monoclinic GaAlO3 (space group C2/m), -3% biaxial strain in the (001) plane
functional: PET-MAD-S 1.6 (machine-learned potential)
volume: 9.6 Å³/atom

YTaO4 (space group P21), +0.5% biaxial strain in the (010) plane
functional: DFT (PBE)
a: 5.226 Å
lattice parameter b: 5.204 Å
c-axis length: 5.455 Å
crystallographic density Dx: 7.546 g/cm³
average nearest-neighbour interatomic distance: 2.045 Å
minimum first-shell coordination distance d_min of Ta: 1.957 Å
measured: unstrained YTaO4 (phase not stated): density = 7.5 g/cm³ (Nb-activated phosphor)

CoPt₂RuSi₄ (space group Pm), 4.5 GPa
functional: DFT (r2SCAN)
volume: 13.5 Å³/atom

GeZrO₄ (space group P4̄m2)
functional: vdW-DF-cx
lowest zone-center optical phonon frequency (negative if imaginary): -42.23 cm⁻¹

ScSbSeTe₂ (space group Imm2)
functional: DFT (r2SCAN)
calculated band gap: 0.00 eV

MoReS4 (space group R3m), at 6 GPa
functional: revTPSS
calculated band gap: 0.00 eV

carborundum (space group Imm2)
functional: DFT (r2SCAN)
density of states N(E) averaged over approximately EF ± 0.2 eV: 0.202 states/eV per atom

hafnium(IV) oxide (space group Pbca)
functional: DFT (PBE)
static dielectric constant ε0: 19.2
measured: HfO2 (phase not stated): static permittivity = 25 (gate dielectric)

orthorhombic indium(II) sulfide, strained +1.5% in shear between [100] and [001]
functional: DFT (PBEsol)
lowest zone-center optical phonon frequency (negative if imaginary): 38.84 cm⁻¹

WMoSe2Te2 (space group P-6m2), -2.25% biaxial strain in the (0001) plane, other dimensions held
functional: hybrid DFT (HSE06)
calculated band gap: 0.80 eV

ScInO₃ (space group R3̄)
functional: DFT (PBEsol)
volume: 12.2 Å³/atom

Al3P2Sb (space group P3m1)
functional: DFT (PBE)
volume: 23.7 Å³/atom